Calculated properties

rhombohedral ordered In0.8Al0.2P (R3m), -3% equibiaxial strain in (0001) by GFN1-xTB (tight binding) => V/N 24.5 Å³ per atom
hexagonal SrTaTe3 (P63/mmc) by PBEsol => V/N 30.1 Å³ per atom
tetragonal ordered Hf0.8Zr0.2N (I4/mmm), -1% equibiaxial strain in (001) by r2SCAN => V/N 11.4 Å³ per atom
monoclinic LaPd3N2I2 (Cc) by r2SCAN => V/N 23.7 Å³ per atom